Computed values

Rh(acac)3 adsorbed on Zn-precovered Rh(111) (15.9 Zn/nm²), 1.57 nm² cell, acac: acetylacetonate by r2SCAN+rVV10//rev-vdW-DF2 (remark: the same calculation in rev-vdW-DF2 missed its lab check on clean surfaces; the slab's lower magnetic state isn't used; it binds differently on the clean surface) → weakening of adsorption relative to the clean surface (positive if weaker) 2.62 eV
tetragonal SrTiO3, osmium incorporated on the titanium sublattice, charge -1, spin 1/2, about C4h symmetry by DD-PBE0 on HSE06 geometries (remark: some of the distortion may be the host's own) → total spin population on the O atoms 0.30 electrons, total spin population on the Os atoms 0.75 electrons, total spin population on the Sr atoms 0.00 electrons, total spin population on the Ti atoms -0.04 electrons
amorphous 1:3:6 indium-gallium-zinc oxide, O atom (bonded to 2 Ga and 2 Zn; 2.99 Å from the defect) at an O vacancy holding one H (charge -1; as H on metal; the missing O was bonded to 2 Ga and 2 Zn; nearest metals Zn at 1.8 Å, Zn at 2.2 Å, Ga at 2.7 Å, Ga at 3.1 Å and Ga at 3.4 Å) by LAK on r2SCAN geometries (remark: such values missed their lab check; a learned potential made the glass; it may ionize in a larger cell; metals trap two of the electrons, and in HSE06 such forms are almost never as stable as charge +1) → nuclear quadrupole coupling constant C_Q of ¹⁷O -2.52 MHz
tetragonal Ru2Al3 (I4/mmm), Os2Al3-type phase, stretched in the [110] direction under uniaxial stress conditions by DFT (r2SCAN) (remark: past the first instability in r2SCAN) → lateral strain in the [001] direction at 25% elongation -2.8 %, lateral strain in the [001] direction at 27.5% elongation -2.9 %, lateral strain in the [001] direction at 30% elongation -3.0 %
cubic InP (F-43m), sulfur on the phosphorus sublattice at the P-core 90° Shockley partial dislocation, Burgers vector 1/6⟨112⟩, line along ⟨110⟩, glide plane (111), core structure: glide set, with the double-period reconstruction, one defect per 16.7 Å of line by HSE06 on r2SCAN geometries (remark: not checked against measurements; includes the potential of a charged line, which depends on the cell) → core-site defect level (+1/-1) above bulk E_v 0.79 eV
gaseous Co(CO), name: carbonylcobalt by G0W0@ωB97X-D3(BJ)//ωB97X-D3(BJ) (remark: not checked against measurements; spin-contaminated) → electron binding energy of occupied level 1, numbered downward from the highest with degenerate levels taken together 6.6 eV, electron binding energy of occupied level 2, numbered downward from the highest with degenerate levels taken together 7.9 eV, electron binding energy of occupied level 3, numbered downward from the highest with degenerate levels taken together 7.9 eV, electron binding energy of occupied level 4, numbered downward from the highest with degenerate levels taken together 8.3 eV, electron binding energy of occupied level 5, numbered downward from the highest with degenerate levels taken together 8.9 eV, electron binding energy of occupied level 6, numbered downward from the highest with degenerate levels taken together 9.0 eV
an antiparallel bilayer of CdI2-type ZnBr2 on HfSe2 midway between AbC AcB and AbC BaC stacking, sites lettered from the bottom, anions in capitals, strained to a common lattice by optB86b-vdW (remark: not checked against measurements; sensitive to the choice of valence shells) → relative energy ΔE (reference: AbC AcB stacking) 16.90 meV per unit cell, interlayer distance between facing atomic planes 3.285 Å
amorphous Si3N4 with 4.3 NH2 and 4.3 NH per nm², band of the N-H stretch of NH bonded to two Si (one mode per cell) at the reacting site before the step N-H* + SiMe3(NMe2) → N-SiMe3* + HNMe2, 1.2 nm² cell by DFT (PBEsol) (remark: such values missed their lab check in r2SCAN+rVV10; one small patch, and a learned potential made the glass) → harmonic vibrational frequency 3475 cm-1
shorted FeCAP made of (111)-oriented Pca21 Hf0.5Zr0.5O2 and Ru(0001) electrodes, film 6 cation planes thick, ordered alloying, hcp Ru at the film's in-plane lattice constant, sharp monodomain, cubic fluorite reference for P, Ta monolayer substituting the top electrode's film-side first plane, polarization pointing from the top interface toward the bottom by r2SCAN+rVV10 (remark: not checked against measurements; an electrode reconstructed) → top-interface electron Schottky barrier shift with respect to the unmodified interface -0.55 eV
α-cristobalite SiO2(101) surface with 4.9 single silanol groups per nm², band of the O-H stretch of hydrogen-bonded OH bonded to Hf and Si (one mode per cell) at the reacting site before the step O-HfCl3* + MeNH2 → O-HfCl2(NHMe)* + HCl (earlier: HfCl4 binds at O-H and loses Cl as HCl), lateral cell size 1.6 nm² by DFT (PBEsol) → average bond length for the stretching mode 0.998 Å
adsorbed Al(N(CH3)2)F2 on the Al-terminated (10-11) facet of Ni2Al3 by optB88-vdW//rev-vdW-DF2 (remark: the same calculation in rev-vdW-DF2 missed its lab check) → adsorption energy (negative values indicate binding) -3.01 eV, formation energy E_f with respect to solid aluminum and gaseous CH4, NH3, HF and H2 -4.34 eV
the gas-phase addition OsO4 + CH3OH → OsO3(CH3O)(OH) by ωB97X-D3(BJ) → internuclear distance R(H-O) of the ruptured bond in the reaction product 1.89 Å, product Mayer bond order for the broken hydrogen–oxygen bond 0.02, length of the new osmium–oxygen bond in the reaction product 1.96 Å, BO_Mayer(Os–O) of the new bond in the product 0.82, length of the new hydrogen–oxygen bond in the reaction product 0.97 Å, BO_Mayer(H–O) of the new bond in the product 0.94
originally bare ZrN(100) in which 1.2 N per nm² were replaced by 3 F apiece, removal of one surface atom as ZrF(g), lateral cell area of 0.84 nm² by r2SCAN+rVV10 (remark: not checked against measurements; an upper bound) → ΔE_removal at the most favorable site found, with any ligands drawn from the surface 8.39 eV
perovskite SrTiO3 with 4 Ba for Sr in 8 formula units, one quasi-random cell, (111) film at 0% biaxial strain, space group Cc by DFT (LDA) (remark: not checked against measurements; for one orientation of the dopants) → strain energy relative to the unstrained cell -0.3 meV per formula unit, ⟨σ_∥⟩ (tension positive) 0.0 GPa
bilayer of MoSiGeN4 (N-Ge-N-Mo-N-Si-N from the bottom) on WSi2N4 sliding from AbBcBbA BaAcAaB to AbBcBbA CbBaBbC stacking, site letters run upward, cations lowercase and anions uppercase, layers constrained to equal in-plane lattice constants by HSE06-D3(BJ) on r2SCAN+rVV10 geometries (remark: not checked against measurements) → Δ(V_vac,top − V_vac,bottom) -81.3 mV, switchable 2D polarization (half the absolute change in out-of-plane dipole moment per unit area) 0.360 pC/m
amorphous Ga-Zn oxide (Ga:Zn = 5:1), H atom (no metal; nearest O at 2.75 and 2.83 Å; H at 0.746 Å) at an O vacancy with two H 2.3 and 2.4 Å away (charge +1; as H2; the missing O was bonded to 3 Ga; the metals nearest to the vacant site are Ga at 1.7 Å, Ga at 2.6 Å, Ga at 2.8 Å, Ga at 2.9 Å and Ga at 3.4 Å) by DFT (r2SCAN) (remark: a learned potential made the glass; this form is never the stable one in HSE06) → N_s↑ − N_s↓ in the atom's PAW sphere 0.001 electrons